At the r²SCAN+rVV10 level, 3L MoS$_{2}$ (AbA-BcB-CaC) (notation starts at the bottom, capitals mark anions, charge added by symmetric dual gating, carriers thermalized at 300 K, structure kept fixed) (remark: not checked against measurements; rough if the carriers fill a light pocket) shows an E$_{F}$ − E$_{VBM}$ at a hole doping of 3×10¹³ cm⁻² of -84 meV, an E$_{F}$ − E$_{VBM}$ at a hole doping of 1×10¹³ cm⁻² of -17 meV, an E$_{F}$ − E$_{VBM}$ at a hole doping of 0.3×10¹³ cm⁻² of 25 meV, a μ − E$_{CBM}$ at an areal electron density of 0.3×10¹³ cm⁻² of -40 meV, a μ − E$_{CBM}$ at an areal electron density of 1×10¹³ cm⁻² of -10 meV and a μ − E$_{CBM}$ at an areal electron density of 3×10¹³ cm⁻² of 25 meV.

At the LDA level, bilayer α-In$_{2}$Se$_{3}$ with AcBbA BcCaB stacking (tetrahedral sides facing each other) (notation starts at the bottom, capitals mark anions, charge added by symmetric dual gating, carriers thermalized at 300 K, structure kept fixed) (remark: not checked against measurements; rough if the carriers fill a light pocket) shows an E$_{F}$ − E$_{VBM}$ at a hole doping of 3×10¹³ cm⁻² of 28 meV, an E$_{F}$ − E$_{VBM}$ at a hole doping of 1×10¹³ cm⁻² of 59 meV, an E$_{F}$ − E$_{VBM}$ at a hole doping of 0.3×10¹³ cm⁻² of 89 meV, a μ − E$_{CBM}$ at an areal electron density of 0.3×10¹³ cm⁻² of 63 meV, a μ − E$_{CBM}$ at an areal electron density of 1×10¹³ cm⁻² of 142 meV and a μ − E$_{CBM}$ at an areal electron density of 3×10¹³ cm⁻² of 400 meV.

According to rev-vdW-DF2, a 4-layer stack of H-MoTe2 in AbA BcB CaC AbA stacking (sites lettered from the bottom, anions in capitals, doped by two symmetric gates, carriers at 300 K, atoms held fixed) (remark: not checked against measurements; rough if the carriers fill a light pocket) has an E$_{F}$ − E$_{VBM}$ at a hole doping of 3×10¹³ cm⁻² of 4 meV, an E$_{F}$ − E$_{VBM}$ at a hole doping of 1×10¹³ cm⁻² of 29 meV, an E$_{F}$ − E$_{VBM}$ at a hole doping of 0.3×10¹³ cm⁻² of 62 meV, a μ − E$_{CBM}$ at an areal electron density of 0.3×10¹³ cm⁻² of -74 meV, a μ − E$_{CBM}$ at an areal electron density of 1×10¹³ cm⁻² of -41 meV and a μ − E$_{CBM}$ at an areal electron density of 3×10¹³ cm⁻² of -7 meV.

According to LDA, bilayer WSi$_{2}$N$_{4}$ in the parallel AbBcBbA BcCaCcB configuration (notation starts at the bottom, capitals mark anions, charge added by symmetric dual gating, carriers thermalized at 300 K, structure kept fixed) (remark: not checked against measurements; rough if the carriers fill a light pocket) has an E$_{F}$ − E$_{VBM}$ at a hole doping of 3×10¹³ cm⁻² of -62 meV, an E$_{F}$ − E$_{VBM}$ at a hole doping of 1×10¹³ cm⁻² of -9 meV, an E$_{F}$ − E$_{VBM}$ at a hole doping of 0.3×10¹³ cm⁻² of 30 meV, a μ − E$_{CBM}$ at an areal electron density of 0.3×10¹³ cm⁻² of -27 meV, a μ − E$_{CBM}$ at an areal electron density of 1×10¹³ cm⁻² of 2 meV and a μ − E$_{CBM}$ at an areal electron density of 3×10¹³ cm⁻² of 25 meV.